First-principles data

Within HSE06 hybrid DFT, AlInNa2Se4 in I-4 is found to have an enthalpy of formation of -1.1 eV per atom.
Cd2Sn5Se3Te4 in Imm2 was studied in DFT (PBEsol), where its enthalpy of formation equals -0.3 eV per atom.
ZrHfSbP in P-6m2 was studied in DFT-LDA, where its enthalpy of formation equals -1.2 eV per atom.
Within r2SCAN meta-GGA, NbTaZnPb3O9 in P3m1 is found to have an enthalpy of formation of -2.2 eV per atom.
CuSn2Sb3 in Cc was studied in N12 (remark: doubtful: it includes the strain energy of another functional's geometry), where its enthalpy of formation equals 0.0 eV per atom.
H4SnNCl3 in R3 was studied in rev-vdW-DF2, where its enthalpy of formation equals -0.8 eV per atom.
Within DFT (PBEsol), NiTiO3 in R32 (R32 order with 88% unlike pairs) (remark: not the ground state) is found to have an enthalpy of formation of -2.1 eV per atom. Experimentally, NiTiO3 (R-3) has a formation enthalpy of -1202.4 kJ/mol (298 K).
Within DFT (PBEsol), CdRh6Ir in P4/mmm is found to have an enthalpy of formation of 0.0 eV per atom.
Ni7CoB4 in Amm2 was studied in DFT (PBEsol), where its enthalpy of formation equals -0.3 eV per atom.
Within MACE-MPA-0 (machine-learned potential), AsSb in P21/m (remark: doubtful: it includes the strain energy of another functional's geometry) is found to have an enthalpy of formation of 0.0 eV per atom.
Within MS-B86bl, Pb3MgS4 in P4/mmm is found to have an enthalpy of formation of -0.6 eV per atom.
Within DFT (PBEsol), AgCd2AlS4 in Aem2 is found to have an enthalpy of formation of -0.7 eV per atom.
Within DFT (PBEsol), C4H7BrINO2 in Cc is found to have an enthalpy of formation of -0.4 eV per atom.
Mn2Ge in P63/mmc (spins ferromagnetic) was studied in DFT-LDA (remark: doubtful: it includes the strain energy of another functional's geometry), where its enthalpy of formation equals 0.0 eV per atom.
Within DFT (PBEsol), Mg2Ge2BiSb3 in C2 is found to have an enthalpy of formation of 0.0 eV per atom.
Within DFT-LDA, In2Cu3 in P-3m1 (remark: doubtful: it includes the strain energy of another functional's geometry) is found to have an enthalpy of formation of 0.0 eV per atom.